First-principles data

At the r²SCAN+rVV10 level, HgSe [P42/mnm] shows an abs. cross section per particle volume (small sphere in water, 400–700 nm) of 8.3 μm²/μm³ and an abs. cross section per particle volume (small sphere in water, 700–1350 nm) of 3.1 μm²/μm³.

At the r2SCAN level, CaZnGaAl2 [I4mm, No. 107] shows an abs. cross section per particle volume (small sphere in water, 400–700 nm) of 9.2 μm²/μm³ and an abs. cross section per particle volume (small sphere in water, 700–1350 nm) of 5.8 μm²/μm³.

At the r2SCAN level, Li2La2Ge3 [Cmcm, No. 63] shows an abs. cross section per particle volume (small sphere in water, 400–700 nm) of 11 μm²/μm³ and an abs. cross section per particle volume (small sphere in water, 700–1350 nm) of 5.1 μm²/μm³.

According to r2SCAN, La4Ag3Au [Pmm2, No. 25] has an abs. cross section per particle volume (small sphere in water, 400–700 nm) of 29 μm²/μm³ and an abs. cross section per particle volume (small sphere in water, 700–1350 nm) of 5.5 μm²/μm³.

According to r2SCAN, Yb3Pd2Ga9 [Immm] has an abs. cross section per particle volume (small sphere in water, 400–700 nm) of 12 μm²/μm³ and an abs. cross section per particle volume (small sphere in water, 700–1350 nm) of 4.3 μm²/μm³.

At the r2SCAN level, ScMg2In [Amm2] shows an abs. cross section per particle volume (small sphere in water, 400–700 nm) of 16 μm²/μm³ and an abs. cross section per particle volume (small sphere in water, 700–1350 nm) of 4.7 μm²/μm³.

According to r2SCAN, Co2GeS4 [Fd-3m, No. 227] has an abs. cross section per particle volume (small sphere in water, 400–700 nm) of 16 μm²/μm³ and an abs. cross section per particle volume (small sphere in water, 700–1350 nm) of 9.3 μm²/μm³.

According to r2SCAN, Ni2CuZn [I4/mmm, No. 139] has an abs. cross section per particle volume (small sphere in water, 400–700 nm) of 19 μm²/μm³ and an abs. cross section per particle volume (small sphere in water, 700–1350 nm) of 5.3 μm²/μm³.

At the r2SCAN level, Y4PdAl12 [Im-3m, No. 229] shows an abs. cross section per particle volume (small sphere in water, 400–700 nm) of 12 μm²/μm³ and an abs. cross section per particle volume (small sphere in water, 700–1350 nm) of 4.4 μm²/μm³.

According to r2SCAN, Rh5In2As [Pbam, No. 55] has an abs. cross section per particle volume (small sphere in water, 400–700 nm) of 16 μm²/μm³ and an abs. cross section per particle volume (small sphere in water, 700–1350 nm) of 3.6 μm²/μm³.

According to r2SCAN, SrReO2N [Pmma, No. 51] has an abs. cross section per particle volume (small sphere in water, 400–700 nm) of 20 μm²/μm³ and an abs. cross section per particle volume (small sphere in water, 700–1350 nm) of 19 μm²/μm³.

According to r2SCAN, CaPd6Si4 [P-6m2, No. 187] has an abs. cross section per particle volume (small sphere in water, 400–700 nm) of 18 μm²/μm³ and an abs. cross section per particle volume (small sphere in water, 700–1350 nm) of 5.9 μm²/μm³.